{"compound": "CN4Zr5", "space_group": "R-3m", "system": "neutral vacant Zr site (site 3 of 3), supercell of 30 atoms", "method": "PBEsol", "avg. 1NN radial relaxation around the defect (+ outward, − inward) [Å]": 0.104, "largest displacement of a host atom [Å]": 0.122}
{"compound": "ordered W0.25Mo0.75Te2", "space_group": "Pmm2", "system": "neutral vacant Mo site (site 2 of 3), supercell of 24 atoms", "method": "r2SCAN+rVV10", "avg. 1NN radial relaxation around the defect (+ outward, − inward) [Å]": -0.060, "largest displacement of a host atom [Å]": 0.268}
{"compound": "Cu2InAlO4", "space_group": "C2/m", "system": "neutral O vacancy (next to 2 Al, 1 Cu and 1 In), under -0.5% of biaxial strain in the (001) plane (on the ordered crystal's own axes), 32-atom cell", "method": "PBEsol", "avg. 1NN radial relaxation around the defect (+ outward, − inward) [Å]": -0.099, "largest displacement of a host atom [Å]": 0.829}
{"compound": "In4P2AsSb", "space_group": "Amm2", "system": "neutral As-on-In antisite (next to 2 P and 2 Sb), 32-atom cell", "method": "r2SCAN", "avg. 1NN radial relaxation around the defect (+ outward, − inward) [Å]": -0.036, "largest displacement of a host atom [Å]": 0.126}